Simulation summary

Task: estimate the r2SCAN meta-GGA result for Ti$_3$Pd$_2$Al (space group Cmmm).
Answer: Ti 3d electron count per atom (filled states) 2.9, occupied Ti 3d band centre relative to E$_F$ -1.68 eV, Pd 4d electron count per atom (filled states) 9.2, occupied Pd 4d band centre relative to E$_F$ -3.82 eV, Al 3p electron count per atom (filled states) 2.5 and occupied Al 3p band centre relative to E$_F$ -2.98 eV

Task: estimate the r2SCAN+rVV10 result for ZrTi$_3$Se$_8$ (space group R$\bar{3}$m).
Answer: Zr 4d electron count per atom (filled states) 2.7, Ti 3d electron count per atom (filled states) 2.6, occupied Ti 3d band centre relative to E$_F$ -2.97 eV, Se 4p electron count per atom (filled states) 4.5 and occupied Se 4p band centre relative to E$_F$ -2.89 eV

Task: estimate the r2SCAN+rVV10 result for (H$_3$O)$_2$HfF$_6$ (space group C2/c).
Answer: F 2p electron count per atom (filled states) 5.6 and occupied F 2p band centre relative to the VBM -1.49 eV

Q: What does r2SCAN meta-GGA give for LaMgRu (space group P$\bar{6}$2m)?
A: The La 5d electron count per atom (filled states) is 2.4, the occupied La 5d band centre relative to E$_F$ is -1.91 eV, the La 4f electron count per atom (filled states) is 0.2, the occupied La 4f band centre relative to E$_F$ is -1.13 eV, the Ru 4d electron count per atom (filled states) is 7.8 and the occupied Ru 4d band centre relative to E$_F$ is -1.35 eV.

Task: estimate the r2SCAN meta-GGA result for Ni6SnGe (space group P4/mmm).
Answer: Ni 3d electron count per atom (filled states) 8.9, occupied Ni 3d band centre relative to E$_F$ -1.88 eV, Sn 5s electron count per atom (filled states) 1.5, occupied Sn 5s band centre relative to E$_F$ -8.60 eV, Sn 5p electron count per atom (filled states) 2.9 and occupied Sn 5p band centre relative to E$_F$ -4.66 eV

Task: estimate the r2SCAN meta-GGA result for Sc$_4$Pd$_2$CuAg (space group R$\bar{3}$m).
Answer: Ag 4d electron count per atom (filled states) 9.7 and occupied Ag 4d band centre relative to E$_F$ -5.63 eV

Q: What does r2SCAN meta-GGA give for Ta$_2$NbFe$_8$Al (space group P3m1)?
A: The Al 3p electron count per atom (filled states) is 2.6 and the occupied Al 3p band centre relative to E$_F$ is -3.72 eV.

Task: estimate the r2SCAN meta-GGA result for Pt$_2$HfGa (space group P6$_3$/mmc).
Answer: Ga 4p electron count per atom (filled states) 2.4 and occupied Ga 4p band centre relative to E$_F$ -3.76 eV

Task: estimate the r2SCAN meta-GGA result for Zr2Mn4Al3C3 (space group C2/c).
Answer: Zr 4d electron count per atom (filled states) 3.1, occupied Zr 4d band centre relative to E$_F$ -2.79 eV, Mn 3d electron count per atom (filled states) 5.7, occupied Mn 3d band centre relative to E$_F$ -2.58 eV, Al 3p electron count per atom (filled states) 2.5 and occupied Al 3p band centre relative to E$_F$ -3.50 eV

Q: What does r2SCAN meta-GGA give for Au$_4$GaGe (space group P2/m)?
A: The Au 5d electron count per atom (filled states) is 9.6, the occupied Au 5d band centre relative to E$_F$ is -4.70 eV, the Ga 4s electron count per atom (filled states) is 1.4, the occupied Ga 4s band centre relative to E$_F$ is -6.41 eV, the Ga 4p electron count per atom (filled states) is 2.3 and the occupied Ga 4p band centre relative to E$_F$ is -4.12 eV.

Task: estimate the r2SCAN meta-GGA result for TiAlSi (space group Cmcm).
Answer: Ti 3d electron count per atom (filled states) 3.1, occupied Ti 3d band centre relative to E$_F$ -1.99 eV, Al 3p electron count per atom (filled states) 2.2, occupied Al 3p band centre relative to E$_F$ -3.90 eV, Si 3p electron count per atom (filled states) 2.8 and occupied Si 3p band centre relative to E$_F$ -3.98 eV

Task: estimate the r2SCAN meta-GGA result for Ni$_3$Ga$_2$Al (space group P$\bar{3}$m1).
Answer: Al 3p electron count per atom (filled states) 2.3 and occupied Al 3p band centre relative to E$_F$ -4.83 eV

Q: What does r2SCAN meta-GGA give for Ag$_{15}$ZnIn$_4$ (space group P4/mmm)?
A: The Ag 4d electron count per atom (filled states) is 9.8, the occupied Ag 4d band centre relative to E$_F$ is -5.10 eV, the Zn 3d electron count per atom (filled states) is 10, the occupied Zn 3d band centre relative to E$_F$ is -7.71 eV, the In 5s electron count per atom (filled states) is 1.4 and the occupied In 5s band centre relative to E$_F$ is -5.95 eV.

Task: estimate the r2SCAN meta-GGA result for Cu$_4$(PO$_4$)$_3$ (space group C2/c).
Answer: Cu 3d electron count per atom (filled states) 9.1, occupied Cu 3d band centre relative to E$_F$ -2.80 eV, P 3p electron count per atom (filled states) 1.0, occupied P 3p band centre relative to E$_F$ -6.12 eV, O 2p electron count per atom (filled states) 5.1 and occupied O 2p band centre relative to E$_F$ -4.05 eV

Q: What does r2SCAN+U+rVV10 give for FeBAs$_2$O$_6$ (space group C2/c)?
A: The As 4p electron count per atom (filled states) is 1.7, the occupied As 4p band centre relative to the VBM is -4.32 eV, the O 2p electron count per atom (filled states) is 5.0 and the occupied O 2p band centre relative to the VBM is -3.57 eV.

Q: What does r2SCAN+rVV10 give for In$_2$Sn$_3$Cl$_8$ (space group C2/m)?
A: The Cl 3p electron count per atom (filled states) is 5.4 and the occupied Cl 3p band centre relative to the VBM is -3.08 eV.

Task: estimate the r2SCAN meta-GGA result for Gd$_4$O$_4$(BO$_3$)Cl (space group P2$_1$/c).
Answer: Gd 5d electron count per atom (filled states) 1.2, occupied Gd 5d band centre relative to the VBM -2.27 eV, Gd 4f electron count per atom (filled states) 7.1, occupied Gd 4f band centre relative to the VBM -2.19 eV, B 2p electron count per atom (filled states) 1.0 and occupied B 2p band centre relative to the VBM -4.62 eV

Task: estimate the r2SCAN+rVV10 result for C11H14O3 (space group P1).
Answer: C 2p electron count per atom (filled states) 2.8, occupied C 2p band centre relative to the VBM -4.54 eV, H 1s electron count per atom (filled states) 0.7, occupied H 1s band centre relative to the VBM -4.94 eV, O 2p electron count per atom (filled states) 4.5 and occupied O 2p band centre relative to the VBM -3.49 eV

Task: estimate the r2SCAN+rVV10 result for Cs$_8$Sb$_2$Se (space group Immm).
Answer: Cs 5p electron count per atom (filled states) 6.0, occupied Cs 5p band centre relative to the VBM -10.04 eV, Sb 5s electron count per atom (filled states) 1.8, occupied Sb 5s band centre relative to the VBM -7.15 eV, Sb 5p electron count per atom (filled states) 4.8 and occupied Sb 5p band centre relative to the VBM -0.39 eV

Task: estimate the r2SCAN+rVV10 result for K$_2$U$_2$PuSe$_6$ (space group C2/m).
Answer: Pu 5f electron count per atom (filled states) 5.3, occupied Pu 5f band centre relative to the VBM -1.17 eV, Se 4p electron count per atom (filled states) 4.6 and occupied Se 4p band centre relative to the VBM -2.96 eV

Q: What does r2SCAN meta-GGA give for Ca$_2$Ni$_7$AlP$_3$ (space group I$\bar{4}$m2)?
A: The Ni 3d electron count per atom (filled states) is 8.9, the occupied Ni 3d band centre relative to E$_F$ is -2.03 eV, the Al 3p electron count per atom (filled states) is 2.6, the occupied Al 3p band centre relative to E$_F$ is -4.02 eV, the P 3p electron count per atom (filled states) is 4.2 and the occupied P 3p band centre relative to E$_F$ is -4.26 eV.

Q: What does r2SCAN+rVV10 give for C$_{20}$H$_{16}$N$_2$O (space group P$\bar{1}$)?
A: The N 2p electron count per atom (filled states) is 3.6 and the occupied N 2p band centre relative to the VBM is -3.42 eV.

Q: What does r2SCAN meta-GGA give for Sr$_3$Pt$_5$Al$_6$ (space group Pmmn)?
A: The Pt 5d electron count per atom (filled states) is 9.2, the occupied Pt 5d band centre relative to E$_F$ is -3.67 eV, the Al 3p electron count per atom (filled states) is 2.2 and the occupied Al 3p band centre relative to E$_F$ is -3.42 eV.

Task: estimate the r2SCAN+rVV10 result for C$_{15}$H$_{11}$FO (space group Cc).
Answer: C 2p electron count per atom (filled states) 2.8, occupied C 2p band centre relative to the VBM -4.61 eV, H 1s electron count per atom (filled states) 0.7, occupied H 1s band centre relative to the VBM -5.62 eV, O 2p electron count per atom (filled states) 4.6 and occupied O 2p band centre relative to the VBM -2.65 eV

Task: estimate the r2SCAN meta-GGA result for LaFeN$_3$ (space group P$\bar{1}$).
Answer: N 2p electron count per atom (filled states) 3.6 and occupied N 2p band centre relative to E$_F$ -5.07 eV

Q: What does r2SCAN meta-GGA give for Sr$_2$PdSn$_2$ (space group C2/m)?
A: The Pd 4d electron count per atom (filled states) is 9.5, the occupied Pd 4d band centre relative to E$_F$ is -2.83 eV, the Sn 5s electron count per atom (filled states) is 1.6, the occupied Sn 5s band centre relative to E$_F$ is -7.09 eV, the Sn 5p electron count per atom (filled states) is 3.4 and the occupied Sn 5p band centre relative to E$_F$ is -1.79 eV.

Task: estimate the r2SCAN meta-GGA result for YbBi$_2$O$_4$I (space group P4/mmm).
Answer: Yb 5d electron count per atom (filled states) 1.1, occupied Yb 5d band centre relative to the VBM -3.63 eV, Yb 4f electron count per atom (filled states) 13.1, occupied Yb 4f band centre relative to the VBM -1.71 eV, Bi 6s electron count per atom (filled states) 1.7 and occupied Bi 6s band centre relative to the VBM -8.65 eV

Q: What does r2SCAN meta-GGA give for IrCuGe4 (space group I4/mcm)?
A: The Ge 4p electron count per atom (filled states) is 2.6 and the occupied Ge 4p band centre relative to E$_F$ is -4.55 eV.

Q: What does r2SCAN+rVV10 give for C$_9$H$_8$O$_4$S (space group P$\bar{1}$)?
A: The C 2p electron count per atom (filled states) is 2.6, the occupied C 2p band centre relative to the VBM is -5.45 eV, the H 1s electron count per atom (filled states) is 0.6, the occupied H 1s band centre relative to the VBM is -6.50 eV, the O 2p electron count per atom (filled states) is 4.6 and the occupied O 2p band centre relative to the VBM is -4.93 eV.

Task: estimate the r2SCAN meta-GGA result for pentaniobium trisilicide (space group I4/mcm).
Answer: Nb 4d electron count per atom (filled states) 4.3, occupied Nb 4d band centre relative to E$_F$ -2.42 eV, Si 3p electron count per atom (filled states) 2.8 and occupied Si 3p band centre relative to E$_F$ -3.61 eV

Task: estimate the r2SCAN meta-GGA result for Ti$_8$In$_2$Sb (space group C2/m).
Answer: Sb 5s electron count per atom (filled states) 1.5, occupied Sb 5s band centre relative to E$_F$ -10.79 eV, Sb 5p electron count per atom (filled states) 3.8 and occupied Sb 5p band centre relative to E$_F$ -4.21 eV

Q: What does r2SCAN+rVV10 give for CsRuS$_2$ (space group C2/m)?
A: The Cs 5p electron count per atom (filled states) is 6.0, the occupied Cs 5p band centre relative to the VBM is -8.86 eV, the Ru 4d electron count per atom (filled states) is 6.9, the occupied Ru 4d band centre relative to the VBM is -3.25 eV, the S 3p electron count per atom (filled states) is 4.6 and the occupied S 3p band centre relative to the VBM is -3.71 eV.